DFT results

formula	symmetry	system	functional	remark	result
open-framework Si (Si24)	-	$\mathrm{Ti_{Si}}$ center (site 3 of 3), 1 in 36	DFT (r2SCAN)	-	lattice constant a 3.839 Å; lattice constant b 10.79 Å; lattice constant c 12.78 Å; mean distance from the doped site to its 4 nearest neighbours 2.495 Å; change in volume per atom 1.586 %
palladium tin phosphide Pd$_{5}$SnP	P4/mmm	$\mathrm{Ge_{Sn}}$ center, 1 in 4	DFT (r2SCAN)	-	lattice constant a 3.940 Å; lattice constant c 6.963 Å; mean distance from the doped site to its 12 nearest neighbours 2.804 Å; change in volume per atom -1.018 %
YbPdTl intermetallic	P31m	$\mathrm{Hf_{Yb}}$ center, 1 in 9	DFT (r2SCAN)	doubtful	lattice constant a 7.785 Å
rubidium strontium tin telluride Rb$_{2}$SrSnTe$_{4}$	I-42m	-	hybrid DFT (HSE06)	-	lattice constant a 8.923 Å; lattice constant c 8.077 Å; density 4.585 g/cm³; mean distance to the nearest neighbour 3.063 Å; shortest distance between two atoms 2.775 Å
CrRh$_{3}$ intermetallic	Pm-3m	-	DFT (r2SCAN)	-	lattice constant a 3.785 Å
Fe$_{3}$Pt$_{4}$Cu intermetallic	P4/mmm	$\mathrm{Cr_{Fe}}$ center (site 1 of 2), 8.33% Cr	DFT-PBEsol	doubtful	lattice constant a 2.714 Å; lattice constant c 14.55 Å; mean distance from the doped site to its 12 nearest neighbours 2.668 Å; change in volume per atom 0.291 %
Mo$_{2}$Ir$_{3}$Rh$_{3}$ intermetallic	P-6m2	-	DFT (r2SCAN)	-	lattice constant a 5.481 Å; lattice constant c 4.364 Å
Ta$_{3}$Sn intermetallic	P4/mmm	-	DFT (r2SCAN)	-	lattice constant a 4.442 Å; lattice constant c 3.757 Å
NbPd3	Pmmn	-	DFT (r2SCAN)	-	lattice constant a 4.574 Å; lattice constant b 5.499 Å; lattice constant c 4.875 Å; density 11.16 g/cm³; mean distance to the nearest neighbour 2.749 Å; mean distance from Pd to its 12 nearest neighbours 2.790 Å
Hf4 S5 Se3	P3m1	-	r2SCAN+D3(BJ)	-	lattice constant a 3.675 Å; lattice constant c 24.02 Å
palladium vanadium telluride PdV$_{2}$Te$_{6}$	-	ultrathin sheet	DFT-PBEsol	-	lattice constant a 3.231 Å; lattice constant b 19.85 Å; height between the outermost atoms 4.107 Å
Ba$_{2}$Al$_{3}$ intermetallic	P-1	$\mathrm{Hg_{Al}}$ center (site 1 of 2), 1 in 18	DFT (r2SCAN)	-	lattice constant a 6.917 Å; lattice constant b 6.917 Å; lattice constant c 7.778 Å; mean distance from the doped site to its 4 nearest neighbours 2.876 Å; change in volume per atom 0.148 %